Simulation summary

Task: estimate the HSE result for Ce substituting for Ta in LaTaO4 in Cmc21 (1 in 4) (remark: doubtful: it includes the strain energy of another functional's geometry).
Answer: substitutional energy 2.14 eV

Q: What does WC give for Pt_Pd (site 2 of 2) in Fe3Pd2 in P4/mmm (with 25% platinum)?
A: The density of states within about 0.4 eV of the Fermi energy is 0.810 states/eV per atom, the spin polarization near the Fermi level is -56.93 %, the net spin magnetization integrated over the cell is 18.86 μ_B and the highest spin magnetic moment among all atomic sites is 3.045 μ_B.

Task: estimate the GGA-PBEsol result for Zn_Si in Sc3SiTe2 in C2/m (sublattice concentration 1/6).
Answer: substitutional energy 1.66 eV

Q: What does HSE give for a PuRh3(111) slab in Pm-3m (film 9.1 angstroms in thickness)?
A: The WF is 3.89 eV.

Q: What does r²SCAN+D3(BJ) give for Y6S3Te2Se4 in P1?
A: The reciprocal of the direction-averaged inverse hole effective mass is 1.002 m_e and the ΔE_mix vs. R3m Y2SSe2 and R3m Y2STe2 is 13.45 meV per atom.

Q: What does r²SCAN+SOC give for a Hf2PtSi2(100) slab in P4/mbm (film 12.6 angstroms in thickness) (remark: doubtful: it includes the strain energy of another functional's geometry)?
A: The E_surf is 1.99 J m-2.

Q: What does HSE give for neutral V_Ge (next to 1 Si and 3 Sn) in GeSiCSn in Pm (32-atom cell, μi = μi(pure element)) (remark: doubtful: it includes the strain energy of another functional's geometry)?
A: The defect formation enthalpy ΔHf is -0.07 eV.

Q: What does r²SCAN give for Y_Ca in CaMgAl4 in F-43m (sublattice concentration 1/8)?
A: The substitutional energy is -0.74 eV.

Task: estimate the r²SCAN result for Nb2W3MoC6 in Pmm2.
Answer: density of states within about 0.4 eV of the Fermi energy 0.438 states/eV per atom

Q: What does GGA-PBEsol give for the (11-20) surface of ScAgTe2 in P-3m1 (10.4 Å film)?
A: The electron affinity χ is 4.41 eV.

Q: What does GGA-PBEsol give for the (10-10) surface of Cs2CaCdI6 in P-3m1 (14.3 Å film)?
A: The E_surf is 0.06 J m-2.

Q: What does PBEsol+D3 give for Mg2CdZn2Se5 in I-4m2 (remark: doubtful: it includes the strain energy of another functional's geometry)?
A: The formation enthalpy is -0.81 eV per atom.

Q: What does r²SCAN give for neutral Sn_i in Sn2GeSi in Pm (24-atom supercell)?
A: The density of states within about 0.4 eV of the Fermi energy is 0.161 states/eV per atom.

Q: What does r²SCAN give for a Sc3Pt2Ag3(10-10) slab in P-62m (film 6.3 angstroms in thickness)?
A: The WF is 3.60 eV.

Q: What does r²SCAN give for a BaAgSb(100) slab in I4_1md (film 9.4 angstroms in thickness)?
A: The E_surf is 0.78 J m-2.

Q: What does HSE12s give for a Ba3Pd2Ge4(110) slab in C2/m (film 11.9 angstroms in thickness)?
A: The density of states within about 0.2 eV of the Fermi energy is 0.539 states/eV per atom.